Calculated properties

Crystal & Space group & Method & Volume [Å³ per atom] \\
\hline
Mn$_{7}$B$_{3}$ (manganese boride) & P6$_{3}$mc & r2SCAN & 10 \\
SbICl$_{2}$ & P-1 & r2SCAN+rVV10 & 35 \\
(NH$_{4}$)$_{3}$Cu$_{4}$F$_{11}$ & C2 & r2SCAN+U & 9 \\
ThTaN$_{3}$ (thorium tantalum nitride) & Pnma & B3LYP & 13 \\
intermetallic W$_{2}$NiCu & P1 & r2SCAN & 13 \\
RhC$_{2}$O$_{5}$ & Pbam & r2SCAN+rVV10 & 12 \\
Zn$_{3}$Sb$_{2}$As$_{4}$ & P2$_{1}$/c & r2SCAN+rVV10 & 25 \\
Co$_{2}$Zn$_{3}$Sb$_{4}$ (cobalt zinc antimonide) & C2/m & r2SCAN+rVV10 & 20 \\
Mg3Si4(BF4)6F16 & P-3 & r2SCAN & 13 \\
V$_{5}$As$_{2}$Se$_{4}$ & Pnnm & r2SCAN+rVV10 & 18 \\
TiF$_{4}$ (titanium tetrafluoride) & I4/mmm & r2SCAN+U+rVV10 & 12 \\
C5N4 & R3c & r2SCAN+rVV10 & 14 \\
Hf$_{2}$Te$_{5}$ (hafnium telluride) & Pmma & r2SCAN+rVV10 & 33 \\
ScZr$_{2}$SiP$_{2}$S$_{12}$Cl & P-1 & r2SCAN+rVV10 & 23 \\
W$_{2}$Be$_{2}$C$_{3}$ (tungsten beryllium carbide) & R-3m & r2SCAN & 9 \\
PtSi$_{2}$P$_{4}$ & Pna2$_{1}$ & r2SCAN+rVV10 & 16 \\